Computed values

Co4Fe3Si (space group Im-3m) by r2SCAN meta-GGA => average formation energy E_f for a vacancy set 1.74 eV
Al3MnZrY (space group P63mc) by r2SCAN meta-GGA => average formation energy E_f for a vacancy set 2.10 eV
RuTcV4 (space group Cmmm) by r2SCAN meta-GGA => average formation energy E_f for a vacancy set 3.15 eV
Ti8AlSi3 (space group P422) by r2SCAN meta-GGA => average formation energy E_f for a vacancy set 2.09 eV
ZrGe (space group Fm-3m) by r2SCAN meta-GGA => average formation energy E_f for a vacancy set 2.88 eV
Nb2CoAl3 (space group P4/mmm) by r2SCAN meta-GGA => average formation energy E_f for a vacancy set 1.52 eV
TiTaNbMo2Tc2 (space group Cmmm) by r2SCAN meta-GGA => average formation energy E_f for a vacancy set 3.53 eV
Cu5Si (pentacopper silicide) (space group P-62m) by r2SCAN meta-GGA => average formation energy E_f for a vacancy set 0.82 eV
NbMnSi (space group P-62m) by r2SCAN meta-GGA => average formation energy E_f for a vacancy set 2.18 eV
NiZr3 (space group I-42m) by r2SCAN meta-GGA => average formation energy E_f for a vacancy set 1.45 eV
Al2Fe9Zr6Si (space group P63/mcm) by r2SCAN meta-GGA => average formation energy E_f for a vacancy set 2.67 eV
Hf2ZrSi2 (space group P4/mbm) by r2SCAN meta-GGA => average formation energy E_f for a vacancy set 2.91 eV
Pt4Ca2Ge3 (space group Cmce) by r2SCAN meta-GGA => average formation energy E_f for a vacancy set 0.63 eV
Sc3Nb2Si3 (space group P63/mcm) by GGA-PBEsol => average formation energy E_f for a vacancy set 2.96 eV
NiCo2 (space group Pnma) by r2SCAN meta-GGA => average formation energy E_f for a vacancy set 1.72 eV
CoRe3Si4 (space group R3) by r2SCAN meta-GGA => average formation energy E_f for a vacancy set 1.25 eV
Fe7Zr4Si (space group R-3m) by r2SCAN meta-GGA => average formation energy E_f for a vacancy set 2.71 eV
Al3MnTa2 (space group R-3m) by r2SCAN meta-GGA => average formation energy E_f for a vacancy set 2.16 eV
ZrNbMn2FeSi (space group Cmc21) by r2SCAN meta-GGA => average formation energy E_f for a vacancy set 2.69 eV
Sc4NiSb4 (space group P-43m) by r2SCAN meta-GGA => average formation energy E_f for a vacancy set 2.20 eV
AlNi6Mo4Si (space group R-3m) by r2SCAN meta-GGA => average formation energy E_f for a vacancy set 2.26 eV
OsRuLaSi2 (space group I-4m2) by r2SCAN meta-GGA => average formation energy E_f for a vacancy set 3.01 eV
AlCuPt3Ba4Si3 (space group R3) by r2SCAN meta-GGA => average formation energy E_f for a vacancy set 1.98 eV
Ti2Zr3Si3 (space group Pnma) by r2SCAN meta-GGA => average formation energy E_f for a vacancy set 2.10 eV
GaMgY4Si2 (space group I4/mcm) by r2SCAN meta-GGA => average formation energy E_f for a vacancy set 1.89 eV
HfTiMn2FeSi (space group Cmc21) by r2SCAN meta-GGA => average formation energy E_f for a vacancy set 2.57 eV
NbHf2Si2 (space group P4/mbm) by r2SCAN meta-GGA => average formation energy E_f for a vacancy set 3.21 eV
In2Ir2Tm3Ho5 (space group F-43m) by r2SCAN meta-GGA => average formation energy E_f for a vacancy set 2.02 eV
Zr3Nb2MnGe3 (space group Pmmn) by r2SCAN meta-GGA => average formation energy E_f for a vacancy set 2.47 eV
Tc2V2Si (space group I4/mmm) by r2SCAN meta-GGA => average formation energy E_f for a vacancy set 2.44 eV
Ta2Hf3Si3 (space group P63/mcm) by r2SCAN meta-GGA => average formation energy E_f for a vacancy set 2.57 eV
Sr2PtGe3 (space group Pmm2) by r2SCAN meta-GGA => average formation energy E_f for a vacancy set 1.25 eV